First-principles data

Crystal	Space group	Theory	Remark	Energy of mixing from ZrTiS3Se and ZrSnS3Se in the P3m1 structure [meV/atom]
Zr₂TiSnS₆Se₂	Cm, monoclinic	BEEF-vdW	doubtful: the cell and its end members may not have kept one structure	19.61